DFT results

Calculations on monoclinic C$_{16}$H$_{19}$OP (No. 7) with r2SCAN+rVV10 yield an energy offset between the first and second valence bands of 0.00 eV.

With r²SCAN, we obtain for BaSr(SO3)2 (C2/c) an energy offset between the first and second valence bands of 0.16 eV.

Calculations on Ba2InAlO5 (Imma) with r²SCAN yield an energy offset between the first and second valence bands of 0.60 eV.

Calculations on RbSO2Br (Pmmn, No. 59) with r2SCAN+rVV10 yield an energy offset between the first and second valence bands of 0.00 eV.